First-principles data

PBEsol predicts that sphalerite zinc telluride (+3% uniaxial deformation along [111]) has a bulk modulus B of 47 GPa. Experiment gives unstrained ZnTe (cubic ZnS type, F-43m) a bulk modulus of 51 GPa (mean cation polyhedral modulus, equals crystal's by symmetry).
PBEsol predicts that 2H-carborundum (biaxially strained by +0.5% in the (10-10) plane) has a bulk modulus B of 215 GPa. In the lab, unstrained SiC (phase not stated) shows a bulk modulus of 227 GPa.
PBEsol predicts that Al2BSb3 [P3m1, no. 156] has a bulk modulus B of 62 GPa.
PBEsol gives RuCu2Al [P-3m1, no. 164] a bulk modulus B of 181 GPa.